crystal	space group	theory	result
Ta2Mn3Os	R-3m, no. 166	DFT-r2SCAN	intraband plasma frequency 2.87 eV; root-mean-square Fermi velocity 2.34 ×10⁵ m/s; ρλ 14.9 ×10⁻¹⁶ Ω m²; smallest intraband plasma frequency 2.84 eV; largest principal value of ωp 2.93 eV; resistivity–mean free path product along the best axis 14.0 ×10⁻¹⁶ Ω m²
CeO	Fm-3m	r2SCAN+U	intraband plasma frequency 5.22 eV; root-mean-square Fermi velocity 6.04 ×10⁵ m/s; ρλ 11.3 ×10⁻¹⁶ Ω m²
HfRuGe	P-62m, no. 189	DFT-r2SCAN	intraband plasma frequency 4.00 eV; root-mean-square Fermi velocity 5.38 ×10⁵ m/s; ρλ 17.3 ×10⁻¹⁶ Ω m²; smallest intraband plasma frequency 1.89 eV; largest principal value of ωp 6.39 eV; resistivity–mean free path product along the best axis 7.18 ×10⁻¹⁶ Ω m²
Ti2MnSi3	P63/mmc, no. 194	DFT-r2SCAN	intraband plasma frequency 2.00 eV; root-mean-square Fermi velocity 1.85 ×10⁵ m/s; ρλ 24.2 ×10⁻¹⁶ Ω m²; smallest intraband plasma frequency 1.83 eV; largest principal value of ωp 2.32 eV; resistivity–mean free path product along the best axis 19.0 ×10⁻¹⁶ Ω m²
Sc6Ni2Au	Immm	DFT-r2SCAN	intraband plasma frequency 1.62 eV; root-mean-square Fermi velocity 1.35 ×10⁵ m/s; ρλ 29.3 ×10⁻¹⁶ Ω m²; smallest intraband plasma frequency 1.46 eV; largest principal value of ωp 1.84 eV; resistivity–mean free path product along the best axis 25.6 ×10⁻¹⁶ Ω m²
Sc9Hf2Zr	P4/mmm	DFT-r2SCAN	intraband plasma frequency 2.21 eV; root-mean-square Fermi velocity 2.20 ×10⁵ m/s; ρλ 24.6 ×10⁻¹⁶ Ω m²; smallest intraband plasma frequency 1.14 eV; largest principal value of ωp 2.58 eV; resistivity–mean free path product along the best axis 18.5 ×10⁻¹⁶ Ω m²
Hf4Ni2SbAs	Pm	DFT-r2SCAN	intraband plasma frequency 2.89 eV; root-mean-square Fermi velocity 2.96 ×10⁵ m/s; ρλ 19.6 ×10⁻¹⁶ Ω m²; smallest intraband plasma frequency 1.79 eV; largest principal value of ωp 4.04 eV; resistivity–mean free path product along the best axis 11.1 ×10⁻¹⁶ Ω m²
Rh6ZnAl5	Cmmm, no. 65	DFT-r2SCAN	intraband plasma frequency 4.69 eV; root-mean-square Fermi velocity 9.01 ×10⁵ m/s; ρλ 22.7 ×10⁻¹⁶ Ω m²; smallest intraband plasma frequency 4.49 eV; largest principal value of ωp 4.85 eV; resistivity–mean free path product along the best axis 20.5 ×10⁻¹⁶ Ω m²